Relaxed structures from a DFT study of Y on Zn's site in MgZn7Se8 (F-43m)

They can include metastable forms and reference structures, such as a clean host or a free molecule. Learned potentials proposed many of the starting structures, and made any amorphous part.

A periodic cell (Mg4Se32YZn27, charge +1), relaxed in r2SCAN:
64
Lattice="0 11.4043 0 -11.4043 0 0 0 0 11.4043" pbc="T T T"
Zn -8.561 2.843 -0.001
Zn -2.847 8.558 0.003
Se -4.265 1.403 1.403
Se -7.159 4.244 1.443
Se -1.402 4.264 1.398
Se -10 7.14 1.401
Se -7.14 10.001 1.397
Se -1.455 9.951 1.447
Se -9.948 1.458 1.453
Se -4.244 7.162 1.45
Zn -8.565 0 2.837
Zn -5.738 2.779 2.781
Zn 0.001 2.843 2.843
Zn -8.627 5.665 2.779
Zn -2.788 5.723 2.779
Zn -5.682 8.618 2.782
Zn -0.013 8.558 2.839
Zn -2.846 11.393 2.842
Se -4.137 4.125 4.131
Se -7.281 7.267 4.131
Se -7.167 1.446 4.236
Se -9.955 4.236 4.24
Se -1.457 7.161 4.237
Se -4.243 9.947 4.24
Se -1.406 1.403 4.259
Se -10.002 9.999 4.257
Zn -11.403 0 5.698
Mg -5.699 0.004 5.696
Zn -8.615 2.783 5.676
Zn -2.783 2.778 5.732
Mg -11.402 5.703 5.694
Y -5.677 5.729 5.671
Zn -8.627 8.622 5.73
Zn -2.785 8.616 5.679
Se -9.995 1.406 7.139
Se -1.403 10.001 7.136
Se -4.243 1.45 7.162
Se -7.244 4.158 7.239
Se -1.448 4.245 7.156
Se -9.956 7.162 7.16
Se -7.159 9.956 7.154
Se -4.137 7.266 7.277
Zn -2.847 0 8.557
Zn -5.677 2.789 8.615
Zn -0.006 2.842 8.557
Zn -8.618 5.723 8.609
Zn -2.784 5.665 8.624
Zn -5.739 8.618 8.622
Zn 0.001 8.557 8.557
Zn -8.56 11.396 8.558
Se -1.459 1.455 9.943
Se -9.947 9.943 9.943
Se -7.141 1.409 9.991
Se -4.24 4.236 9.956
Se -9.996 4.262 9.989
Se -1.406 7.14 9.995
Se -7.168 7.16 9.95
Se -4.265 9.998 9.994
Mg -11.4 0.003 11.396
Zn -5.702 0 11.399
Zn -2.844 2.838 11.403
Zn -11.402 5.702 11.399
Mg -5.7 5.704 11.397
Zn -8.561 8.557 11.399

A periodic cell (Mg4Se32YZn27, charge -1), relaxed in r2SCAN with forces of up to 0.20 eV/Å left:
64
Lattice="0 11.4043 0 -11.4043 0 0 0 0 11.4043" pbc="T T T"
Mg -5.743 5.718 -0.001
Zn -11.389 5.783 0.045
Zn -8.681 8.531 0.04
Se -4.227 1.35 1.34
Se -10 1.438 1.44
Se -7.143 4.16 1.376
Se -1.453 4.283 1.35
Se -1.469 9.918 1.426
Se -7.169 9.99 1.378
Se -9.95 7.073 1.461
Se -4.265 7.173 1.452
Zn -5.707 2.724 2.73
Zn -0.115 2.814 2.797
Zn -2.803 5.721 2.792
Zn -11.375 8.496 2.765
Zn -5.688 8.654 2.791
Zn -8.611 11.364 2.829
Zn -2.845 11.366 2.821
Zn -7.905 5.035 3.528
Se -4.121 4.094 4.107
Se -7.14 1.365 4.165
Se -10.188 4.235 4.16
Se -1.486 7.191 4.227
Se -7.254 7.407 4.168
Se -4.242 9.971 4.241
Se -1.454 1.367 4.261
Se -10.062 9.998 4.264
Zn -8.105 3.344 5.253
Y -5.881 5.571 5.626
Zn -11.368 0.07 5.74
Zn -2.792 2.792 5.721
Mg -0.046 5.71 5.689
Zn -2.823 8.603 5.683
Zn -8.644 8.658 5.73
Mg -5.728 11.392 5.714
Se -9.91 1.513 7.026
Se -1.412 10.011 7.111
Se -4.269 1.466 7.171
Se -1.492 4.255 7.174
Se -9.966 7.157 7.161
Se -4.211 7.232 7.205
Se -7.203 9.977 7.19
Se -7.258 4.134 7.485
Zn -8.656 0.065 8.513
Zn -11.373 2.804 8.476
Zn -0.033 8.566 8.544
Zn -2.866 11.388 8.533
Zn -2.849 5.708 8.592
Zn -5.756 8.584 8.582
Zn -5.675 2.746 8.714
Zn -8.668 5.74 8.692
Se -1.47 1.457 9.892
Se -9.977 9.952 9.916
Se -7.18 1.36 10.022
Se -10.079 4.262 10.01
Se -4.247 4.255 9.971
Se -1.435 7.145 9.977
Se -7.203 7.203 9.975
Se -4.292 9.981 9.962
Zn -8.621 2.828 11.379
Zn -2.841 2.841 11.366
Zn -2.875 8.553 11.377
Zn -5.732 11.367 11.394
Mg -0.04 11.394 11.367

A periodic cell (Mg4Se32YZn27, charge +1), relaxed in r2SCAN:
64
Lattice="0 11.4043 0 -11.4043 0 0 0 0 11.4043" pbc="T T T"
Se -9.808 1.323 1.334
Se -1.588 4.433 1.267
Se -4.287 1.425 1.425
Se -9.977 7.139 1.422
Se -4.267 7.191 1.443
Se -7.108 9.96 1.414
Se -7.158 4.248 1.455
Se -1.456 9.947 1.456
Y -0.017 2.88 2.82
Zn -8.49 5.77 2.824
Zn -2.918 11.338 2.828
Zn -5.707 2.851 2.852
Zn -2.93 5.772 2.878
Zn -5.702 8.557 2.85
Zn -0.007 8.553 2.852
Zn -8.49 11.326 2.889
Se -7.16 1.459 4.243
Se -1.461 7.161 4.241
Se -4.285 4.28 4.276
Se -7.105 7.15 4.283
Se -4.262 9.922 4.26
Se -9.976 9.964 4.282
Se -1.552 1.3 4.403
Se -9.811 4.365 4.378
Mg -5.7 0.002 5.7
Zn -5.702 5.708 5.708
Zn -2.855 8.545 5.709
Zn -8.539 8.554 5.714
Zn -8.491 2.812 5.78
Zn -2.917 2.875 5.767
Mg -0.017 5.764 5.76
Zn -11.379 11.338 5.768
Se -9.976 1.418 7.142
Se -7.108 4.287 7.146
Se -4.275 7.13 7.127
Se -1.437 9.96 7.147
Se -4.262 1.444 7.182
Se -1.456 4.246 7.16
Se -9.924 7.179 7.178
Se -7.148 9.951 7.157
Zn -5.702 2.853 8.549
Zn -2.853 5.706 8.547
Zn -11.394 8.556 8.549
Zn -0.005 2.85 8.553
Zn -8.544 5.71 8.557
Zn -5.702 8.555 8.552
Zn -8.539 11.391 8.554
Zn -2.854 11.4 8.559
Se -1.46 1.462 9.944
Se -4.269 4.261 9.917
Se -7.153 7.162 9.942
Se -1.436 7.16 9.947
Se -9.925 9.927 9.927
Se -7.105 1.419 9.954
Se -9.977 4.282 9.966
Se -4.275 9.98 9.974
Zn -2.934 2.823 11.333
Zn -8.488 2.88 11.334
Zn -11.381 5.778 11.33
Mg -0.017 11.345 11.34
Mg -5.703 5.71 11.4
Zn -8.543 8.547 11.395
Zn -2.855 8.562 11.399
Zn -5.701 11.399 11.397

A periodic cell (Mg4Se32YZn27, charge -1), relaxed in r2SCAN with forces of up to 0.13 eV/Å left:
64
Lattice="0 11.4043 0 -11.4043 0 0 0 0 11.4043" pbc="T T T"
Mg -0.105 0.03 0.016
Zn -2.247 2.246 0.582
Se -9.735 1.315 1.321
Se -1.57 4.562 1.296
Se -4.49 1.43 1.368
Se -7.187 4.284 1.43
Se -9.98 7.148 1.415
Se -4.348 7.186 1.442
Se -1.448 9.815 1.402
Se -7.142 9.933 1.412
Zn -2.316 0.521 2.316
Y -0.172 2.745 2.753
Zn -5.76 2.858 2.824
Zn -8.515 5.77 2.823
Zn -2.962 5.817 2.879
Zn -0.028 8.517 2.868
Zn -5.674 8.63 2.91
Zn -8.471 11.337 2.889
Se -4.158 10.021 4.131
Se -7.174 1.468 4.269
Se -9.852 4.338 4.317
Se -4.315 4.285 4.269
Se -7.131 7.177 4.281
Se -1.497 7.171 4.276
Se -10.002 9.982 4.274
Se -1.562 1.296 4.59
Mg -5.658 11.343 5.625
Zn -5.734 5.732 5.702
Mg -0.017 5.743 5.727
Zn -8.565 8.575 5.715
Zn -2.951 8.617 5.657
Zn -8.518 2.85 5.753
Zn -2.976 2.889 5.815
Zn -11.378 11.319 5.828
Se -9.977 1.442 7.134
Se -7.129 4.308 7.139
Se -1.492 4.286 7.149
Se -4.304 7.143 7.109
Se -7.174 9.974 7.143
Se -4.354 1.447 7.178
Se -9.961 7.196 7.17
Se -1.471 9.932 7.154
Zn -0.03 2.883 8.513
Zn -8.563 5.731 8.533
Zn -5.734 8.556 8.524
Zn -2.914 11.396 8.51
Zn -8.582 -0.001 8.558
Zn -5.672 2.939 8.6
Zn -2.963 5.67 8.581
Zn -0.022 8.577 8.573
Se -1.461 1.43 9.809
Se -7.139 1.438 9.9
Se -7.175 7.167 9.931
Se -1.47 7.152 9.916
Se -9.971 9.961 9.95
Se -4.181 4.174 9.989
Se -9.995 4.297 9.954
Se -4.319 9.981 9.96
Zn -8.49 2.884 11.316
Mg -5.671 5.652 11.317
Zn -11.393 5.811 11.316
Zn -2.917 8.511 11.375
Zn -8.574 8.564 11.38
Zn -5.796 11.393 11.364

A periodic cell (Mg8Se64YZn55, charge +1), relaxed in r2SCAN with forces of up to 0.15 eV/Å left:
128
Lattice="-11.4043 0 11.4043 0 11.4043 11.4043 -11.4043 11.4043 0" pbc="T T T"
Zn -2.841 2.838 0.013
Mg -5.703 5.699 0.015
Zn -8.565 8.562 0.013
Zn -2.844 0.01 2.844
Zn -0.013 2.839 2.842
Zn -11.396 8.56 2.845
Zn -8.566 11.393 2.842
Zn -5.704 2.854 2.856
Zn -8.552 5.703 2.855
Zn -2.857 5.701 2.857
Zn -5.705 8.549 2.856
Se -4.278 4.274 4.279
Se -7.129 7.125 4.279
Se -9.977 9.973 4.278
Se -12.833 12.829 4.278
Mg -5.704 0.01 5.704
Zn -8.551 2.854 5.704
Zn -2.856 2.854 5.703
Mg -11.391 5.698 5.705
Zn -5.704 5.702 5.703
Mg -0.014 5.699 5.703
Zn -8.552 8.55 5.703
Zn -2.856 8.549 5.704
Zn -14.183 8.627 5.674
Zn -11.405 11.404 5.689
Mg -5.703 11.387 5.704
Zn -8.628 14.182 5.672
Se -7.129 4.274 7.129
Se -4.278 7.125 7.129
Se -12.808 9.999 7.141
Se -10.001 12.806 7.139
Se -9.944 7.157 7.161
Se -7.161 9.94 7.161
Se -15.651 12.863 7.161
Se -12.868 15.646 7.161
Zn -8.566 0.011 8.565
Zn -11.395 2.839 8.566
Zn -5.705 2.854 8.551
Zn -14.185 5.675 8.625
Zn -8.551 5.701 8.551
Zn -2.855 5.703 8.551
Zn -11.391 8.55 8.554
Zn -5.703 8.55 8.551
Zn -17.137 8.625 8.626
Zn -0.013 8.563 8.564
Zn -14.259 11.42 8.555
Zn -8.551 11.391 8.551
Zn -2.842 11.393 8.565
Zn -5.672 14.183 8.628
Zn -11.42 14.258 8.551
Zn -8.628 17.139 8.627
Se -7.161 7.157 9.945
Se -9.946 9.946 9.946
Se -12.86 12.861 9.948
Se -15.65 15.646 9.943
Se -9.977 4.272 9.977
Se -12.808 7.135 10.004
Se -15.672 9.998 10.003
Se -4.277 9.974 9.977
Se -18.535 12.83 9.978
Se -7.138 12.806 10.002
Se -10.001 15.669 10
Se -12.833 18.53 9.977
Zn -8.566 2.839 11.395
Zn -11.406 5.683 11.407
Mg -5.704 5.698 11.391
Zn -14.259 8.551 11.421
Zn -8.554 8.55 11.391
Zn -2.844 8.561 11.395
Zn -17.127 11.402 11.406
Mg -11.404 11.401 11.405
Zn -5.688 11.405 11.404
Zn -14.259 14.255 11.39
Zn -8.552 14.259 11.419
Zn -11.404 17.121 11.403
Mg -11.406 22.801 11.407
Se -12.835 4.272 12.836
Se -10.003 7.136 12.808
Se -18.535 9.972 12.836
Se -7.141 10 12.808
Se -15.673 12.803 12.807
Se -4.277 12.83 12.834
Se -12.807 15.668 12.807
Se -9.978 18.529 12.834
Se -15.65 7.157 12.867
Se -12.864 9.945 12.864
Se -21.354 12.858 12.862
Se -9.948 12.861 12.86
Se -18.57 15.643 12.855
Se -7.161 15.647 12.868
Se -15.65 18.564 12.854
Se -12.866 21.346 12.866
Zn -8.625 5.675 14.185
Zn -5.674 8.627 14.183
Zn -17.137 14.182 14.182
Zn -14.181 17.139 14.18
Zn -11.422 8.551 14.258
Zn -14.26 11.39 14.258
Zn -8.555 11.42 14.259
Zn -11.391 14.256 14.258
Se -15.538 15.54 15.538
Se -15.649 9.94 15.649
Se -18.566 12.851 15.648
Se -21.36 15.644 15.646
Se -9.943 15.646 15.65
Se -12.854 18.563 15.65
Se -18.663 18.664 15.551
Se -15.646 21.357 15.647
Se -12.867 7.157 15.651
Se -10.003 9.999 15.671
Se -12.807 12.804 15.672
Se -7.161 12.863 15.651
Zn -8.625 8.625 17.136
Zn -11.406 11.403 17.125
Zn -14.183 14.182 17.137
Y -17.097 17.1 17.101
Se -12.835 9.973 18.535
Se -9.978 12.83 18.534
Se -15.648 12.852 18.566
Se -12.855 15.643 18.569
Se -21.361 18.565 18.566
Se -18.57 21.358 18.57
Se -18.674 15.542 18.673
Se -15.549 18.667 18.665
Se -12.862 12.857 21.354
Se -15.645 15.644 21.36
Se -18.566 18.564 21.362
Se -21.352 21.347 21.352

A periodic cell (Mg4Se32YZn27, charge +1), relaxed in HSE06 with forces of up to 0.15 eV/Å left:
64
Lattice="0 11.4043 0 -11.4043 0 0 0 0 11.4043" pbc="T T T"
Zn -8.56 2.844 0
Zn -2.847 8.558 0.004
Se -4.263 1.401 1.401
Se -9.949 1.456 1.45
Se -7.157 4.248 1.448
Se -1.399 4.261 1.396
Se -10.003 7.14 1.401
Se -7.143 10.003 1.395
Se -1.453 9.951 1.448
Se -4.247 7.158 1.453
Zn -8.564 0.001 2.841
Zn -11.403 2.841 2.844
Zn -5.733 2.777 2.778
Zn -8.628 5.67 2.778
Zn -2.784 5.717 2.777
Zn -5.688 8.622 2.779
Zn -0.012 8.557 2.842
Zn -2.847 11.393 2.843
Se -4.147 4.136 4.142
Se -7.269 7.258 4.142
Se -7.161 1.45 4.242
Se -9.953 4.242 4.243
Se -1.459 7.156 4.242
Se -4.247 9.945 4.244
Se -1.405 1.402 4.259
Se -10.003 9.999 4.258
Zn -11.402 0.001 5.698
Mg -5.7 0.002 5.696
Zn -8.616 2.785 5.68
Zn -2.782 2.777 5.728
Mg -11.403 5.704 5.695
Y -5.681 5.723 5.676
Zn -8.628 8.623 5.727
Zn -2.783 8.62 5.683
Se -9.997 1.407 7.138
Se -1.4 10.003 7.138
Se -4.246 1.451 7.157
Se -7.235 4.168 7.23
Se -1.452 4.247 7.151
Se -9.954 7.158 7.155
Se -7.156 9.951 7.151
Se -4.146 7.256 7.265
Zn -2.847 0 8.558
Zn -5.683 2.787 8.614
Zn -0.005 2.844 8.556
Zn -8.618 5.72 8.61
Zn -2.782 5.669 8.624
Zn -11.403 8.557 8.558
Zn -5.734 8.621 8.622
Zn -8.56 11.398 8.555
Se -1.456 1.455 9.944
Se -4.246 4.242 9.95
Se -7.161 7.156 9.947
Se -9.948 9.948 9.944
Se -7.142 1.407 9.991
Se -9.996 4.262 9.991
Se -1.404 7.14 9.998
Se -4.265 9.999 9.997
Mg -11.401 0.002 11.396
Zn -5.703 0.002 11.399
Zn -2.846 2.84 11.401
Zn -11.402 5.7 11.397
Mg -5.701 5.704 11.398
Zn -8.563 8.555 11.399

A periodic cell (Mg4Se32YZn27, net moment 1 μB), relaxed in HSE06:
64
Lattice="0 11.4043 0 -11.4043 0 0 0 0 11.4043" pbc="T T T"
Zn -2.844 2.839 0
Zn -2.843 8.561 -0.001
Se -4.266 1.4 1.401
Se -9.949 1.456 1.448
Se -7.161 4.243 1.447
Se -1.401 4.258 1.397
Se -10.004 7.137 1.401
Se -4.246 7.159 1.448
Se -1.455 9.949 1.45
Se -7.146 10.002 1.396
Zn -5.732 2.782 2.776
Zn -0.003 2.84 2.841
Zn -8.623 5.672 2.776
Zn -2.779 5.718 2.773
Zn -5.686 8.626 2.774
Zn -0.006 8.56 2.839
Zn -8.564 11.4 2.84
Zn -2.844 11.398 2.84
Se -4.142 4.137 4.138
Se -7.268 7.263 4.138
Se -7.159 1.446 4.238
Se -9.957 4.244 4.239
Se -1.454 7.158 4.241
Se -4.245 9.95 4.242
Se -1.405 1.4 4.261
Se -10.004 9.999 4.26
Zn 0.001 0.001 5.703
Zn -8.617 2.785 5.674
Zn -2.779 2.781 5.727
Y -5.697 5.708 5.688
Mg -0.004 5.699 5.699
Zn -8.623 8.625 5.726
Zn -2.779 8.624 5.682
Mg -5.704 11.4 5.7
Se -9.995 1.408 7.135
Se -1.401 10.002 7.141
Se -4.242 1.447 7.154
Se -1.451 4.243 7.156
Se -9.958 7.161 7.153
Se -7.16 9.952 7.155
Se -7.255 4.147 7.252
Se -4.143 7.259 7.261
Zn -8.557 0 8.552
Zn -11.403 2.847 8.553
Zn -5.678 2.786 8.614
Zn -8.618 5.725 8.612
Zn -2.78 5.672 8.619
Zn -5.731 8.623 8.617
Zn -0.003 8.558 8.559
Zn -2.846 11.4 8.559
Se -1.453 1.455 9.943
Se -9.948 9.95 9.944
Se -7.14 1.409 9.99
Se -4.242 4.244 9.954
Se -9.995 4.264 9.99
Se -1.405 7.138 9.999
Se -7.159 7.16 9.952
Se -4.266 9.999 9.998
Zn -5.708 0.001 11.399
Zn -8.557 2.847 11.398
Zn -11.403 5.695 11.398
Mg -5.705 5.699 11.403
Zn -8.564 8.557 11.403
Mg 0 11.403 11.399

A periodic cell (Mg4Se32YZn27, charge -1), relaxed in HSE06:
64
Lattice="0 11.4043 0 -11.4043 0 0 0 0 11.4043" pbc="T T T"
Zn -8.686 8.527 0.044
Zn -11.384 5.783 0.059
Se -4.228 1.354 1.345
Se -10.003 1.427 1.441
Se -7.14 4.17 1.372
Se -1.449 4.278 1.355
Se -1.463 9.926 1.433
Se -7.182 9.992 1.371
Se -9.925 7.053 1.487
Se -4.27 7.168 1.457
Zn -5.713 2.724 2.733
Zn -0.112 2.808 2.8
Zn -2.8 5.711 2.793
Zn -11.373 8.488 2.767
Zn -5.696 8.665 2.783
Zn -8.612 11.362 2.838
Zn -2.846 11.368 2.831
Zn -7.933 5.057 3.51
Se -4.13 4.099 4.107
Se -7.143 1.364 4.176
Se -10.194 4.237 4.167
Se -1.485 7.185 4.227
Se -7.261 7.417 4.157
Se -4.248 9.971 4.249
Se -1.444 1.36 4.269
Se -10.072 9.998 4.259
Zn -8.107 3.352 5.269
Y -5.908 5.556 5.611
Zn -2.79 2.79 5.713
Mg -0.048 5.712 5.687
Zn -2.829 8.599 5.688
Zn -8.651 8.666 5.728
Mg -5.731 11.392 5.71
Zn -11.352 0.076 5.753
Se -9.882 1.542 7.004
Se -1.413 10.009 7.113
Se -4.269 1.456 7.164
Se -1.478 4.246 7.165
Se -9.971 7.156 7.153
Se -4.229 7.213 7.188
Se -7.198 9.98 7.185
Se -7.251 4.147 7.494
Zn -8.663 0.071 8.493
Zn -11.356 2.798 8.467
Zn -0.03 8.562 8.547
Zn -2.858 11.392 8.542
Zn -2.845 5.698 8.575
Zn -5.757 8.58 8.576
Zn -5.672 2.748 8.711
Zn -8.672 5.744 8.693
Se -1.453 1.46 9.896
Se -9.973 9.958 9.915
Se -7.188 1.364 10.013
Se -10.079 4.263 10.013
Se -4.248 4.264 9.974
Se -1.438 7.133 9.975
Se -7.202 7.201 9.981
Se -4.288 9.974 9.964
Zn -8.624 2.833 11.388
Zn -2.839 2.842 11.364
Mg -5.741 5.721 11.402
Zn -2.867 8.549 11.389
Zn -5.733 11.37 11.39
Mg -0.036 11.389 11.365

A periodic cell (Mg4Se32YZn27, charge +1), relaxed in DD-RSH-CAM:
64
Lattice="0 11.4043 0 -11.4043 0 0 0 0 11.4043" pbc="T T T"
Zn -8.56 2.844 0.002
Zn -2.847 8.558 0.006
Se -9.955 1.45 1.444
Se -4.262 1.401 1.402
Se -7.15 4.255 1.44
Se -1.401 4.259 1.397
Se -10.003 7.141 1.402
Se -4.254 7.151 1.448
Se -7.145 10.002 1.396
Se -1.447 9.958 1.441
Zn -8.564 0.001 2.841
Zn -11.402 2.841 2.843
Zn -5.735 2.776 2.777
Zn -8.628 5.669 2.777
Zn -2.783 5.719 2.776
Zn -5.686 8.622 2.778
Zn -0.013 8.557 2.841
Zn -2.846 11.392 2.843
Se -4.146 4.135 4.141
Se -7.269 7.258 4.141
Se -7.156 1.443 4.248
Se -9.959 4.248 4.249
Se -1.453 7.149 4.249
Se -4.254 9.95 4.25
Se -1.406 1.402 4.257
Se -10.003 9.998 4.256
Zn -11.402 0.002 5.699
Mg -5.699 0.002 5.695
Zn -8.617 2.784 5.677
Zn -2.781 2.776 5.73
Mg -11.402 5.705 5.694
Y -5.68 5.725 5.675
Zn -8.628 8.623 5.729
Zn -2.782 8.621 5.681
Se -9.996 1.407 7.14
Se -1.445 4.254 7.144
Se -9.96 7.151 7.149
Se -7.149 9.958 7.144
Se -1.401 10.002 7.14
Se -4.253 1.444 7.15
Se -7.237 4.165 7.233
Se -4.146 7.257 7.265
Zn -2.847 0.001 8.558
Zn -5.68 2.786 8.614
Zn -0.007 2.844 8.555
Zn -8.618 5.722 8.611
Zn -2.781 5.668 8.624
Zn -11.402 8.557 8.559
Zn -5.735 8.622 8.623
Zn -8.559 11.396 8.555
Se -1.45 1.449 9.95
Se -7.144 1.408 9.991
Se -4.253 4.248 9.957
Se -9.996 4.26 9.99
Se -7.156 7.15 9.955
Se -1.406 7.142 9.998
Se -9.954 9.954 9.95
Se -4.263 9.998 9.997
Mg -11.401 0.003 11.396
Zn -5.703 0.002 11.398
Zn -2.846 2.839 11.399
Zn -11.402 5.7 11.397
Mg -5.7 5.705 11.398
Zn -8.563 8.556 11.398

A periodic cell (Mg4Se32YZn27, charge -1), relaxed in DD-RSH-CAM:
64
Lattice="0 11.4043 0 -11.4043 0 0 0 0 11.4043" pbc="T T T"
Zn -8.677 8.526 0.049
Zn -11.381 5.775 0.066
Se -4.232 1.356 1.348
Se -10.008 1.424 1.432
Se -7.139 4.175 1.359
Se -1.458 4.279 1.354
Se -4.275 7.161 1.45
Se -1.449 9.917 1.424
Se -7.175 9.994 1.373
Se -9.913 7.041 1.494
Zn -5.721 2.741 2.747
Zn -0.124 2.799 2.792
Zn -2.807 5.709 2.801
Zn -11.367 8.478 2.775
Zn -5.692 8.665 2.783
Zn -8.612 11.36 2.836
Zn -2.844 11.362 2.823
Zn -7.978 5.08 3.484
Se -4.142 4.11 4.127
Se -7.14 1.355 4.178
Se -10.221 4.239 4.17
Se -1.489 7.184 4.236
Se -7.249 7.417 4.171
Se -1.456 1.358 4.268
Se -10.07 9.995 4.263
Se -4.251 9.978 4.253
Zn -8.143 3.332 5.283
Y -5.903 5.554 5.601
Zn -11.351 0.082 5.744
Zn -2.796 2.793 5.714
Mg -0.057 5.718 5.689
Zn -2.831 8.605 5.694
Zn -8.65 8.664 5.732
Mg -5.727 11.395 5.709
Se -9.871 1.545 6.995
Se -1.402 10.016 7.114
Se -4.275 1.454 7.163
Se -1.482 4.257 7.161
Se -9.975 7.147 7.151
Se -4.23 7.202 7.18
Se -7.187 9.982 7.18
Se -7.234 4.166 7.488
Zn -8.647 0.072 8.495
Zn -11.352 2.808 8.459
Zn -0.032 8.56 8.549
Zn -2.858 11.39 8.54
Zn -2.843 5.702 8.582
Zn -5.749 8.577 8.572
Zn -5.671 2.751 8.713
Zn -8.666 5.744 8.697
Se -1.442 1.453 9.891
Se -9.977 9.961 9.918
Se -7.18 1.362 10.017
Se -10.081 4.263 10.011
Se -4.247 4.266 9.978
Se -1.427 7.134 9.986
Se -7.191 7.201 9.984
Se -4.285 9.975 9.964
Zn -8.623 2.833 11.38
Zn -2.837 2.836 11.361
Mg -5.738 5.719 11.397
Zn -2.869 8.546 11.387
Zn -5.727 11.37 11.389
Mg -0.037 11.386 11.364

A periodic cell (Mg4Se32YZn27, net moment 1 μB), relaxed in DD-RSH-CAM with forces of up to 0.15 eV/Å left:
64
Lattice="0 11.4043 0 -11.4043 0 0 0 0 11.4043" pbc="T T T"
Zn -2.844 2.839 0
Zn -2.845 8.559 0.002
Se -4.266 1.401 1.403
Se -9.955 1.451 1.444
Se -7.152 4.252 1.438
Se -1.401 4.26 1.397
Se -10.002 7.138 1.402
Se -4.253 7.153 1.444
Se -7.144 10.002 1.396
Se -1.447 9.958 1.441
Zn -5.733 2.783 2.78
Zn -0.002 2.842 2.843
Zn -8.623 5.67 2.779
Zn -2.784 5.719 2.776
Zn -5.686 8.622 2.779
Zn -0.01 8.559 2.839
Zn -8.564 11.402 2.839
Zn -2.845 11.395 2.841
Se -4.143 4.136 4.139
Se -7.27 7.261 4.138
Se -7.156 1.439 4.244
Se -9.962 4.247 4.246
Se -1.45 7.152 4.246
Se -4.251 9.954 4.248
Se -1.406 1.401 4.26
Se -10.004 9.998 4.258
Mg -5.7 0.001 5.697
Zn 0.001 0 5.701
Zn -8.615 2.785 5.675
Zn -2.782 2.782 5.728
Y -5.691 5.715 5.682
Mg 0 5.702 5.695
Zn -8.623 8.623 5.727
Zn -2.782 8.62 5.682
Se -9.995 1.407 7.137
Se -1.442 4.252 7.148
Se -9.963 7.155 7.149
Se -7.152 9.961 7.147
Se -1.401 10.002 7.14
Se -4.25 1.442 7.151
Se -7.249 4.153 7.245
Se -4.145 7.258 7.264
Zn -5.678 2.789 8.614
Zn -0.003 2.845 8.554
Zn -8.617 5.724 8.609
Zn -2.783 5.67 8.619
Zn -5.734 8.619 8.618
Zn -0.002 8.557 8.558
Zn -8.557 11.4 8.555
Zn -2.847 11.402 8.557
Se -1.45 1.448 9.95
Se -9.954 9.953 9.95
Se -7.14 1.409 9.991
Se -4.248 4.248 9.961
Se -9.995 4.263 9.989
Se -1.406 7.139 9.998
Se -7.156 7.153 9.957
Se -4.266 9.998 9.997
Mg -11.401 0.002 11.397
Zn -5.705 0 11.399
Zn -8.558 2.846 11.401
Zn -11.403 5.699 11.398
Mg -5.701 5.703 11.399
Zn -8.562 8.557 11.401
